Calculated properties

AuTi₅N₄ (space group R-3m) (compare: mixture) was studied in RPBE, where its volume in RPBE equals 11.40 Å³ per atom and its formation energy in RPBE equals -1.310 eV per atom.